First-principles data

According to HISS, an elpasolite K₂NaCrF₆(110) slab (5.8 Å thick) has an ionisation energy of 7.95 eV.
According to r²SCAN, the (010) surface of Fe3Si4 [C2/m] (5.4 Å film) (remark: doubtful) has a work function φ of 4.51 eV.